When *CH₃C(CH₂)(O)C(CH)CH₂ → *CH₃C(CH)(O)C(CH)CH₂ + *H over Ru(101̄1) is calculated with optB88-vdW//rev-vdW-DF2 (remark: the same calculation in rev-vdW-DF2 missed its lab check), the activation barrier relative to the adsorbed reactant is 0.69 eV. When *C₂H₅ → *C₂H₄ + *H over Mo(111) is calculated with rev-vdW-DF2 (remark: this method missed its lab check), the activation barrier relative to the adsorbed reactant is 0.45 eV.